amorphous indium-gallium oxide (1:1 In:Ga), 13 non-hydroxyl O atoms (those within 4 Å of the defect) at interstitial H (charge -1; as a hydroxyl; nearest metals In at 2.4 Å, Ga at 2.6 Å, In at 2.8 Å, Ga at 3.1 Å and Ga at 3.3 Å)
functional: r²SCAN
remark: not checked against measurements; a learned potential made the glass; metals trap two of the electrons, and in HSE06 such forms are almost never as stable as charge +1; without the cell's charged background, about 0.2 eV higher per unit of positive charge
mean initial-state O 1s binding-energy shift (relative to the same atoms without the defect): -0.07 eV

clean Cu2O(111) surface, C atom (in C8H21N2Si; bonded to 3 H and C, and to Cu of the surface) of reacted SiH2(NHtBu)2 (split into C8H21N2Si (on Cu and O) and OH (with O from the slab, with no bond to the surface)), coverage 0.81 per nm²
functional: PBEsol ΔSCF on r²SCAN+rVV10 geometries
remark: not checked against measurements; another termination may be more stable; the surface is metastable, as it has a lower form; includes a rearrangement of the slab; other products may be lower
core-level C 1s binding-energy shift (relative to C bonded to 3 H and C in gaseous SiH2(NHtBu)2): -0.18 eV

amorphous In-Ga-Zn-O (In:Ga:Zn = 3:1:1), O atom (bonded to 3 In; 2.11 Å from the defect) at interstitial H (charge +1; as a hydroxyl; nearest metals Zn at 2.4 Å, In at 2.6 Å, In at 2.7 Å, In at 2.8 Å and In at 3.4 Å)
functional: HSE06 on r²SCAN geometries
remark: such values missed their lab check; a learned potential made the glass
quadrupole coupling C_Q of ¹⁷O: 3.49 MHz

non-crystalline InGaZnO4 formed by cooling at 270 kelvin per picosecond, O atom (bonded to 1 In and 2 Ga; 2.63 Å from the defect) at interstitial H (charge +1; as a hydroxyl; nearest metals Ga at 2.4 Å, Zn at 2.5 Å, Ga at 3.2 Å, Ga at 3.3 Å and In at 3.4 Å)
functional: r²SCAN
remark: such values missed their lab check; a learned potential made the glass
quadrupole coupling C_Q of ¹⁷O: 4.63 MHz
field-gradient asymmetry η: 0.79

the aqueous cleavage of the Ta-O bond of TaO(OH)2-OTaO(OH)2 (a cluster model of Ta2O5) by HO2⁻ (keeping its O-O bond), 3 further explicit waters, etchant at 1 mol/L, a path on which the metal first binds the new group
functional: LC-ωPBE-D3(BJ)/SMD//B3LYP-D4
remark: this method missed its lab check; in ωB97M-V/SMD it lies below a neighboring minimum, so is no barrier from that side; includes the metal's uptake of water; the metal may hold too few waters; forms with a further bridge, which can be much lower, were left out
Gibbs energy of the third transition state relative to the separated reactants (H transfer, 25 °C): -158.3 kJ/mol

substitutional Ga on the As site near the interface of Al2O3 on cation-terminated In0.5Ga0.5As(001), 4.7 Å into the In0.5Ga0.5As from interface 2, the lower cation-terminated (001) face of In0.5Ga0.5As against Al2O3, at a site bonded to 2 Ga + 2 In
functional: HSE
remark: one site in one model
net spin moment (charge state -2): 0.00 μB
length of the Ga atom's shortest bond, to Ga (charge state -2): 2.402 Å
intrinsic atomic orbital (IAO) charge of the Ga atom (charge state -2): -0.44 e

MgAl2O4 spinel [Fd-3m], interstitial P
functional: r²SCAN
remark: the guest may have taken a host atom's site; this charge state isn't settled
Bader charge of the P atom (defect charge +5): 3.87 e
Bader charge of the P atom (defect charge -3): -2.32 e

the reaction Mo((CH3)3CN)2(N(CH3)2)2* → Mo(CH3C(CH2)(CH3)N)((CH3)3CN)(N(CH3)2)2* + H* on Si-terminated tetragonal MoSi2(112) precovered with 3.6 I per nm², 1.65 nm² cell
functional: r²SCAN+rVV10//rev-vdW-DF2
remark: the same calculation in rev-vdW-DF2 missed its lab check on clean surfaces' barriers; the barrier may be too high, as the path starts above the reactants' lowest state; it binds differently on the clean surface
energy of the transition state less that on the clean surface, both relative to the gas: 0.56 eV

HfO2 on SiO2 (both amorphous), O atom (bonded to 1 H at 0.98 Å, 1 Si at 1.66 Å and 1 Hf at 2.35 Å; bonded to the added H; 0.7 Å into the amorphous SiO2 from the interface) at interstitial H (charge +1; 0.9 Å into the amorphous SiO2 from the interface) in a stack
functional: HSE
remark: one small model of the interface
intrinsic-atomic-orbital (IAO) charge of O (ground state): -0.81 e

slab of Ge(111) whose top-layer atoms are each capped with one H, etch step (*Ge)SiH3 → *GeH + SiH2(g) (SiH2 leaving), 1.25 nm² cell
functional: HSE06-D3(BJ)//r²SCAN+rVV10 with a ωB97M-V cluster correction
remark: r2SCAN+rVV10 missed its lab check on barriers; a lower path may exist; no saddle was found
activation barrier: 2.90 eV

2D heterojunction of monolayer InSe and polar α-In2Se3-structured monolayer Al2Te3, 1×1 on 1×1 cells, the polar layer strained to fit, as the polar layer's dipole switches from away from InSe to toward it
functional: optB86b-vdW
remark: not checked against measurements; rough, as the gap is nearly or fully closed; sensitive to the choice of valence shells
change in energy: 0.38 meV/Å²

reaction Mo(N(CH3)2)4(NH2)* + H* → Mo(N(CH3)2)3(NH2)* + HN(CH3)2* on Mo/N-terminated β-Mo2N(001)
functional: optB88-vdW//rev-vdW-DF2
remark: the same calculation in rev-vdW-DF2 missed its lab check
activation barrier from the separately adsorbed reactants: 1.12 eV

non-crystalline Al2O3 carrying 7.2 OH per nm² of surface, surface O atom (bonded to 3 Al; accepting an H bond from O; 2.9 Å below the adsorbate-free surface's top heavy atom) beside intact adsorbed octafluorocyclobutane, coverage 0.90 per nm²
functional: HSE06 ΔSCF on r²SCAN+rVV10 geometries
remark: its lab check passed, but had no case like this; one small patch, and a learned potential made the glass; the surface is metastable, as it has a lower form; a bond of the surface opens
core-level O 1s binding energy (from the vacuum level of the adsorbate-free surface, calibrated to one measured line): 535.80 eV
core-level O 1s binding-energy shift (relative to the substrate's own line): -0.20 eV

uncharged 180° domain wall in a CuInP2S6-type monolayer of CuYP2S6, started between two rows of mobile ions, two walls per 4 cells
functional: r²SCAN+rVV10
remark: not checked against measurements; the wall may be at a saddle, and functionals differ widely
wall energy (negative if stripes are preferred): -13.44 meV/Å
wall width (from the steepest gradient between rows): 5.3 Å
peak polar displacement between the walls as a share of the uniform layer's: 1.04

beta-gallia [#12], pair made of a Ga-site vacancy and an In-for-Ga substitution, charge -1, spin 1, on the Ga site with 4 O at a mean 1.84 Å and the Ga site with 6 O at a mean 2.00 Å, about Cs symmetry, nucleus: O with 4 Ga at 1.87 to 2.09 Å, 2.74 Å from the atom with the most spin, mean of 2 alike
functional: r²SCAN on HSE06 geometries
quadrupole coupling eQVzz/h of ¹⁷O: -2.03 MHz
net spin on the atom (in its Voronoi cell): 0.031 electrons

hydroxylated m-HfO2(-111) with 2.3 terminal and 2.3 bridging OH groups per nm², band of the Hf-O stretch of O bonded to three Hf and Si (one mode per cell) at the reacting site after the step O-H* + Si(nPr)Cl3 → O-Si(nPr)Cl2* + HCl, 1.3 nm² cell
functional: GGA-PBEsol
remark: not checked against measurements; the product may have lower forms; less sure, as it couples to atoms that were held
infrared intensity (per cell, field normal to the surface): 0.0 km/mol

hydroxylated m-ZrO2(-111) (2.3 terminal OH, 2.3 bridging OH and 2.3 H2O per nm²), reaction O-H* + AlMe2(OiPr) → O-AlMe(OiPr)* + CH4 (first ligand exchange), 1.33 nm² cell
functional: HSE06-D3(BJ)//r²SCAN+rVV10
remark: not checked against measurements
reaction energy (from the separated reactants to the separated products): -4.02 eV
reaction energy (from the separated reactants to the separated products, at the best site found): -4.05 eV
reaction energy (from the separated reactants to the adsorbed products, before desorption): -4.30 eV
desorption energy of the gaseous product: 0.28 eV

bimolecular gas-phase abstraction step OH + Nb(CH3O)5 → H2O + Nb(CH3O)4(HCHO)
functional: ωB97M-V//ωB97X-D3(BJ)
Eckart tunneling factor at the highest transition state (100 °C): 1
Eckart tunneling factor at the highest transition state (200 °C): 1
Eckart tunneling factor at the highest transition state (300 °C): 1
Eckart tunneling factor at the highest transition state (400 °C): 1

amorphous indium-zinc oxide (1:5 In:Zn), Zn atom (with a share of the trapped electrons; neighbours O at 2.01, 2.08 and 2.15 Å; nearest metal In at 2.61 Å; 5.16 Å from the defect) at interstitial H (charge -1; as a hydroxyl; nearest metals Zn at 2.3 Å, Zn at 2.5 Å, Zn at 2.5 Å, Zn at 2.5 Å and In at 2.8 Å)
functional: r²SCAN
remark: not checked against measurements; a learned potential made the glass; it may ionize in a larger cell; metals trap two of the electrons, and in HSE06 such forms are almost never as stable as charge +1; includes a lasting rearrangement of the glass; without the cell's charged background, about 0.2 eV higher per unit of positive charge; with the core hole its sign may differ
initial-state Zn 1s binding-energy shift (relative to its element's mean in the defect-free film): 0.90 eV
initial-state Zn 1s binding-energy shift (relative to the same atom without the defect): 0.58 eV

amorphous In-Ga-Zn-O (In:Ga:Zn = 1:1:2), In atom (bonded to 4 O; to 5 O without the defect; 2.14 Å from the defect) at an O vacancy holding one H (charge -1; as H on metal; the missing O was bonded to 2 In and 2 Zn; nearest metals Zn at 1.7 Å, Zn at 2.0 Å, In at 2.1 Å, In at 2.1 Å and In at 3.1 Å)
functional: r²SCAN
remark: not checked against measurements; a learned potential made the glass; it may ionize in a larger cell; metals trap two of the electrons, and in HSE06 such forms are almost never as stable as charge +1; without the cell's charged background, about 0.2 eV higher per unit of positive charge; with the core hole its sign may differ
initial-state In 1s binding-energy shift (relative to its element's mean in the defect-free film): 0.65 eV
initial-state In 1s binding-energy shift (relative to the same atom without the defect): 0.17 eV

surface obtained by adding 8.4 Br atoms per nm² to bare Cu(110), recoil ejection of Br from the surface, kick along the outward normal to the Br atom, which has 2 Br-Cu bonds to the surface and is outermost, 0.72 nm² cell at 0 K
functional: r²SCAN molecular dynamics
remark: not checked against measurements; may be off, as the trajectory didn't conserve energy well
outward kinetic energy left to the Br once it has escaped (estimated after a recoil of 3.423 eV): 0.18 eV

H in place of one Rh atom 1.2 Å below the Rh(110) surface, H sits at the side of the vacancy, whose formation is included
functional: rev-vdW-DF2
remark: this method missed its lab check on pure metals
substitution energy (H taken from gaseous ½ H2, Rh returned to solid Rh): 1.12 eV
segregation energy (from the like site 5.2 Å deep, negative if this site is favored): -0.51 eV

rhodium aluminide [#221], La-for-Rh substitution
functional: r²SCAN
remark: not checked against measurements; may not be converged with the cell's size
solution energy (against bulk La and bulk Rh): 6.48 eV

TiN(111), with a full layer of O in the places of the next N, and H on one O in three, reaction O-H* + ZnEt2 → O-ZnEt* + C2H6 (first ligand exchange), 0.93 nm² cell
functional: transition-state theory on rev-vdW-DF2//r²SCAN+rVV10
remark: r2SCAN+rVV10 missed its lab check on barriers
log10 of the rate constant of crossing the barrier in s⁻¹ (from the adsorbed state, 100 °C): 11.8
log10 of the rate constant of crossing the barrier in s⁻¹ (from the adsorbed state, 200 °C): 12.0
log10 of the rate constant of crossing the barrier in s⁻¹ (from the adsorbed state, 300 °C): 12.1
log10 of the rate constant of crossing the barrier in s⁻¹ (from the adsorbed state, 400 °C): 12.1

amorphous gallium-zinc oxide (1:1 Ga:Zn), Ga atom (bonded to 4 O and 1 H; to 4 O without the defect; 1.77 Å from the defect) at interstitial H (charge -1; as H on metal; nearest metals Zn at 1.6 Å, Ga at 1.8 Å, Zn at 2.4 Å, Ga at 3.0 Å and Zn at 3.1 Å)
functional: r²SCAN
remark: not checked against measurements; a learned potential made the glass; usually not the lowest form at this charge; without the cell's charged background, about 0.2 eV higher per unit of positive charge; with the core hole its sign may differ
initial-state Ga 1s binding-energy shift (relative to its element's mean in the defect-free film): -0.16 eV
initial-state Ga 1s binding-energy shift (relative to the same atom without the defect): -0.30 eV

wurtzite GaN [P63mc], Ca on Ga's site next to P on N's site, net spin 1 μB at charge +2 and 0 μB at charge +1, in a metastable form at charge +1
functional: HSE
remark: it has rearranged away from the named sites; one charge is never the lowest (negative U)
mass-weighted displacement ΔQ between the charge states (+2/+1): 2.77 amu^½ Å
largest displacement of an atom between the charge states (+2/+1): 0.20 Å

AlN with dual cation substitution by Be (12.5%) and Ge (12.5%) in the layered-hexagonal (h-BN-type) phase, layers held planar, stress-free, one quasi-random Al36Be6Ge6N48 cell
functional: r²SCAN
remark: the same calculation in HSE06 missed its lab check
theoretical band gap (counting any defect levels): 2.39 eV

hydroxylated α-cristobalite SiO2(101) (single silanols, 4.9 OH/nm²), reaction O-InMe2* + MeOH → O-InMe(OMe)* + CH4 (co-reactant's ligand exchange; following O-H* + InMe3 → O-InMe2* + CH4; the grafted In is bonded to one O and one OH of the surface), 1.63 nm² cell
functional: HSE06-D3(BJ)//r²SCAN+rVV10 with a CCSD(T) cluster correction
remark: not checked against measurements
adsorption energy before reaction (negative if bound): -0.86 eV
reaction energy (from the separated reactants to the separated products): -0.96 eV
reaction energy (from the separated reactants to the adsorbed products, before desorption): -1.08 eV
desorption energy of the gaseous product: 0.13 eV

wet-etch step in which aqueous H2F3⁻ breaks the Si-O bond of the SiO2 cluster model Si(OSiH3)(OH)F-OSiH3, 3 further explicit waters, etchant at 1 mol/L, associative path
functional: LC-ωPBE-D3(BJ)/SMD//B3LYP-D4
remark: this method missed its lab check; the change with temperature is unreliable
log10 of the Eyring rate per bond in s⁻¹ (80 °C, 1 mol/L of etchant): 4.1

amorphous GaF3, reaction Ga* + 3 F* + PMe3(g) → Ga vacancy + GaF3(PMe3)(g) at a top Ga atom (originally bonded to 5 F), 1.39 nm² cell
functional: RPBE//r²SCAN+rVV10
remark: not checked against measurements; one site of one small amorphous model
overall reaction energy per atom removed: 0.30 eV

transition state of the gas-phase protolysis TaH3Cp2 + CH3OH → TaH3(CH3O)Cp + CpH, singlet path
functional: ωB97X-D3(BJ)
Ta-C distance (breaking bond): 2.71 Å
Ta-C Mayer bond order (breaking bond): 0.57
H-O distance (breaking bond): 1.30 Å
H-O Mayer bond order (breaking bond): 0.33
Ta-O distance (forming bond): 2.01 Å
Ta-O Mayer bond order (forming bond): 0.72

amorphous MgSiO3, reaction Mg-O + NH3 → Mg-NH2 + H-O of one molecule with one Mg-O bond, at one 2.19 Å bond picked as typical, with the attacked Mg bonded to 6 O, and the leaving O to 1 Si and 3 Mg at angles of 90°, 90° and 99° to the bond, in the product
functional: r²SCAN+rVV10
remark: a learned potential made the glass; other bonds change too
Bader charge of the attacked Mg: 1.71 e
Bader charge of the leaving O: -1.50 e
Bader charge of the molecule's N: -1.55 e
Bader charge of the transferred H: 0.64 e